Calculations on a primary Mg recoil in MgO (Fm$\bar{3}$m) (6-fold coordinated by O, 184 atoms in the cell, 0 K, knock-on direction ≈3° from [100] and 3° from an outward bond vector, O atom 2.1 Å ahead and 0.1 Å off that line, one run with recoil energy 117 eV) with r2SCAN molecular dynamics yield a time to peak potential energy of 59.3 fs, a PKA displacement at the potential energy maximum of 3.38 Å, a Mg–Mg distance of closest approach in the simulation cell of 1.46 Å, a closest approach between any magnesium atom and any oxygen atom in the cell of 0.87 Å and an O–O distance of closest approach in the simulation cell of 1.18 Å. With r2SCAN molecular dynamics, we obtain for a primary Si recoil in Si (Fd$\bar{3}$m) (PKA coordinated by 4 Si, 144-atom supercell, 0 K, recoil direction [-1 -0.48 0.9], 16° from the direction to a bonded neighbor, impact parameter 0.7 Å with the Si atom 2.3 Å ahead, single trajectory, PKA energy 14.3 eV) a time to peak potential energy of 91.2 fs, a PKA displacement at the potential energy maximum of 1.73 Å and a Si–Si distance of closest approach in the simulation cell of 1.66 Å. With r2SCAN molecular dynamics, we obtain for a primary N recoil in Si$_{3}$N$_{4}$ (β-Si$_{3}$N$_{4}$ structure, PKA off the threefold axes with 3 Si neighbors, 182-atom supercell, 0 K, recoil direction ~3° from [11$\bar{2}$0] and 60° from the direction to a bonded neighbor, impact parameter 1.4 Å with the N atom 2.5 Å ahead, single trajectory, PKA energy 24.8 eV) a time to peak potential energy of 41.4 fs, a PKA displacement at the potential energy maximum of 4.02 Å, a N–N distance of closest approach in the simulation cell of 1.37 Å, a closest approach between any nitrogen atom and any silicon atom in the cell of 1.52 Å and a Si–Si distance of closest approach in the simulation cell of 2.69 Å. With r2SCAN molecular dynamics, we obtain for a primary O recoil in SiO$_{2}$ (α-quartz form, 0 K, 180-atom system, one knock-on event transferring 22.6 eV in the [-0.02 0.02 0.01 -1] direction to an atom with 2 bonded Si neighbours, aimed 43° away from one, initial line of flight missing the Si site 1.2 Å ahead by 1.1 Å) a time to peak potential energy of 61.2 fs, a PKA displacement at the potential energy maximum of 3.78 Å, an O–O distance of closest approach in the simulation cell of 1.75 Å, a closest approach between any oxygen atom and any silicon atom in the cell of 1.29 Å and a Si–Si distance of closest approach in the simulation cell of 2.45 Å. Calculations on a recoiling C atom in C (Fd-3m) (bonded to 4 C, 184-atom cell at 0 K, kicked along [-1 0.19 0], 47° from pointing at a bonded neighbour, on a line that passes 0.7 Å from the C atom 3.5 Å ahead, one trajectory after a recoil of 35.7 eV) with r2SCAN molecular dynamics yield a time to peak potential energy of 19.9 fs, a PKA displacement at the potential energy maximum of 2.35 Å and a C–C distance of closest approach in the simulation cell of 1.13 Å. With r2SCAN molecular dynamics, we obtain for a primary N recoil in AlN (P6$_{3}$mc) (wurtzite, coordinated by 4 Al, 192-atom supercell at 0 K, recoil direction about 3° from [000$\bar{1}$] and 3° from the direction to a bonded neighbor, impact parameter 0.1 Å with the Al atom 1.9 Å ahead, single trajectory at a recoil energy of 117 eV) a time to peak potential energy of 58.8 fs, a PKA displacement at the potential energy maximum of 2.11 Å, an Al–Al distance of closest approach in the simulation cell of 1.74 Å, a closest approach between any aluminum atom and any nitrogen atom in the cell of 0.78 Å and a N–N distance of closest approach in the simulation cell of 1.23 Å. Calculations on a primary O recoil in HfO$_{2}$ (monoclinic baddeleyite structure, axes a < b < c, β = 99°, bonded to 4 Hf, 192-atom cell at 0 K, kicked along [-1 0.34 0.28], 20° from pointing at a bonded neighbour, on a line that passes 0.7 Å from the Hf atom 2.0 Å ahead, one trajectory after a recoil of 29.7 eV) with r2SCAN molecular dynamics (remark: the pseudopotentials are a few % off in the closest collision) yield a time to peak potential energy of 6.9 fs, a PKA displacement at the potential energy maximum of 1.06 Å, a Hf–Hf distance of closest approach in the simulation cell of 2.91 Å, a closest approach between any hafnium atom and any oxygen atom in the cell of 1.30 Å and an O–O distance of closest approach in the simulation cell of 1.69 Å. With r2SCAN molecular dynamics, we obtain for a primary Ge recoil in Ge (Fd$\bar{3}$m) (PKA coordinated by 4 Ge, 144-atom supercell, 0 K, recoil direction [-1 -0.48 0.9], 16° from the direction to a bonded neighbor, impact parameter 0.7 Å with the Ge atom 2.4 Å ahead, single trajectory, PKA energy 13.1 eV) a time to peak potential energy of 179.3 fs, a PKA displacement at the potential energy maximum of 1.78 Å and a Ge–Ge distance of closest approach in the simulation cell of 1.75 Å. With r2SCAN molecular dynamics, we obtain for a primary As recoil in GaAs (F$\bar{4}$3m) (primary knock-on atom with 4 bonds to Ga, initial kinetic energy 14.3 eV, directed along [0.75 0.4 1], 54° from head-on with a bonded neighbor, aimed 1.3 Å wide of the As atom 3.8 Å ahead, one 144-atom simulation at 0 K) a time to peak potential energy of 169.8 fs, a PKA displacement at the potential energy maximum of 4.55 Å, an As–As distance of closest approach in the simulation cell of 2.15 Å, a closest approach between any arsenic atom and any gallium atom in the cell of 2.09 Å and a Ga–Ga distance of closest approach in the simulation cell of 2.46 Å. Calculations on a primary Si recoil in SiC (P6$_{3}$mc) (one simulation of a 24.8 eV primary knock-on atom with 4 bonds to carbon on one of the crystallographically distinct 4H sites, supercell of 192 atoms at 0 K, launched in the [0 1 -1 0.21] direction, 68° from head-on to a bonded atom, along a line missing the silicon atom 2.6 Å ahead by 1.7 Å) with r2SCAN molecular dynamics yield a time to peak potential energy of 48.3 fs, a PKA displacement at the potential energy maximum of 3.02 Å, a C–C distance of closest approach in the simulation cell of 2.64 Å, a closest approach between any carbon atom and any silicon atom in the cell of 1.62 Å and a Si–Si distance of closest approach in the simulation cell of 1.96 Å.